monoclinic ZrO2 [P21/c], Hf on Zr's site next to interstitial O, charge +1, spin 1/2, about C1 symmetry, nucleus: Zr with 8 O at 2.10 to 2.30 Å, 2.19 Å from the atom with the most spin by HSE06 (remark: this charge is never the stable one; the isotropic part lacks core polarization) => ⁹¹Zr dipolar hyperfine term T (A∥ = a_iso + 2T) -0.29 MHz
HZO [No. 7], complex of a Sc substitutional on Hf and H at an interstitial site, polar orthorhombic phase, Hf and Zr in alternate (001) planes, charge -1, spin 1/2, about C1 symmetry, nucleus: Zr with 7 O at 2.06 to 2.30 Å, with the most spin by DD-PBE0 on HSE06 geometries (remark: hardly checked against measurements for such a metal; this charge is never the stable one; the orbital term is left out, and may be large; the isotropic part lacks core polarization) => ⁹¹Zr dipolar hyperfine term T (A∥ = a_iso + 2T) -16.6 MHz